Computed values

Sc4IrZnGa2 (R-3m) by r2SCAN meta-GGA → mean Sc Bader volume 11.3 Å³, mean Ir Bader volume 29.6 Å³, mean Zn Bader volume 22.0 Å³, mean Ga Bader volume 23.5 Å³
C8H9NOS (P-1, No. 2) by r2SCAN+rVV10 → magnitude of e²qQ/h at the N site 3.81 MHz, max. NQR freq. (N) 3.25 MHz, main component Vzz of the EFG tensor at S 20.3 ×10²¹ V/m², η of the EFG at S 0.65, magnitude of e²qQ/h at the S site 34.1 MHz, max. NQR freq. (S) 18.2 MHz